{"compound": "tetragonal Cr2 F2 O1 Ra2 Se2", "space_group": "#139", "method": "HSE06", "computed least direct gap [eV]": 1.52}
{"compound": "monoclinic Cl6 H2 Pu1", "space_group": "#15", "method": "r2SCAN+rVV10", "site moments (Pu) [μB]": 3.80}
{"compound": "BaCuF6", "space_group": "P-1", "method": "r2SCAN", "bulk over shear modulus": 2.20, "longitudinal sound speed [km/s]": 3.90, "transverse sound speed [km/s]": 2.08, "mean sound speed [km/s]": 2.32, "Debye temperature [K]": 291, "minimum lattice thermal conductivity [W/(m K)]": 0.79}
{"compound": "monoclinic intermetallic Sr₃Cu₂In₄", "space_group": "#12", "method": "r2SCAN", "formation energy [eV/atom]": -0.39}
{"compound": "MgCu4Al3", "space_group": "P4/mmm", "method": "r2SCAN", "states at the Fermi level [per eV per atom]": 0.22}
{"compound": "tetragonal intermetallic NbWMo₆", "space_group": "#123", "method": "r2SCAN", "interband ε2 (0.5 eV)": 63, "interband ε2 (0.75 eV)": 30, "interband ε2 (1 eV)": 28, "interband ε2 (1.25 eV)": 29, "interband ε2 (1.5 eV)": 34, "interband ε2 (2 eV)": 27}
{"compound": "monoclinic intermetallic Ag₅In₂Ga₂", "space_group": "#12", "method": "r2SCAN", "nearest neighbours (Ag–Ga) [Å]": 2.70, "nearest neighbours (Ag–In) [Å]": 2.84, "nearest neighbours (Ag–Ag) [Å]": 2.85}
{"compound": "trigonal calcium cadmium oxide CaCd₂O₃", "space_group": "#164", "method": "r2SCAN", "mean Bader charge (Ca) [e]": 1.54, "mean Bader charge (Cd) [e]": 1.23, "mean Bader charge (O) [e]": -1.33}